Simulation summary

formula, space group, theory, remark, energy of formation [eV per atom]
InAlB2N4, "Pm, #6", DFT-LDA, doubtful: it includes the strain energy of another functional's geometry, -0.86
MgZrCo4, F-43m, DFT (PBEsol), -, -0.24
Ba2WO4, I4/mmm, DFT (PBEsol), -, -2.54
La3AlO, "P4/mmm, #123", SCAN+rVV10, -, -1.38
Mo4GaGe, "P4/mmm, #123", r2SCAN meta-GGA, -, -0.04
CaNa2SiSTe3, "Cm, #8", DFT (PBEsol), -, -0.91
Ca2MgS3, "Immm, #71", MACE-MPA-0 (machine-learned potential), -, -1.88
TaTi3C4, "Pm-3m, #221", r2SCAN meta-GGA, -, -1.03
Ag5H4F, "R-3m, #166", r2SCAN+D3(BJ), -, -0.01
MgSnSe2, P-3m1, HSE06 hybrid DFT, -, -0.82
MgAgGaTe3, "Cm, #8", DFT (PBEsol), -, -0.40
Ra2ZnF6, "P-3m1, #164", r2SCAN meta-GGA, -, -3.61
Bi3AsTe6, "R3m, #160", MACE-MPA-0+D3(BJ) (machine-learned potential), -, -0.18
Mn2FeSn, "P4/mmm, #123", DFT (PBEsol), -, 0.12
GeSb3, "R-3m, #166", SevenNet-l3i5 (machine-learned potential), -, 0.07
Si3GeS4Se4, "Imm2, #44", SevenNet-l3i5+D3(BJ) (machine-learned potential), doubtful: it relaxed to a cell whose proportions differ from the given one's by over 8%, -0.50
Ga2TeS, "R3m, #160", PET-MAD-S 1.6 (machine-learned potential), doubtful: it relaxed to a cell whose proportions differ from the given one's by over 8%, -0.24
Al3GaSb4, "P-43m, #215", DFT (PBEsol), -, -0.12
MoAlB4, Immm, r2SCAN meta-GGA, -, -0.22
Sc2SeI4, "I4/mmm, #139", PET-OMAD-S (machine-learned potential), -, -0.38
HgPSeS2, "C2/m, #12", rVV10, -, -0.21
Li3H3ICl2Br3, "Cm, #8", PBEsol+SOC, doubtful: it includes the strain energy of another functional's geometry, -1.01
stannite Cu2HgGeTe4, I-42m, DFT (PBEsol), -, -0.08
LiHg2TlSe2S2, C2, AM05, doubtful: it includes the strain energy of another functional's geometry, -0.38
TlInH2S2, "P-1, #2", r2SCAN+D3(BJ), -, -0.35
Mg4PdAg2, "R-3m, #166", r2SCAN meta-GGA, -, -0.30
Ca4La2AlInO2, I4/mmm, DFT-LDA, -, -1.51
Ag4CaSb2, R-3m, HSE06 hybrid DFT, doubtful: it includes the strain energy of another functional's geometry, -0.35
MgPd2Zn, Fm-3m, PET-OMAD-S (machine-learned potential), -, -0.64
AgCu2AsTe4, "I-42m, #121", r2SCAN+SOC, doubtful: it includes the strain energy of another functional's geometry, -0.05
NaTlS2, "R-3m, #166", PET-OMat-S (machine-learned potential), -, -0.52
In5P3Sb2, "Imm2, #44", DFT (PBEsol), -, -0.13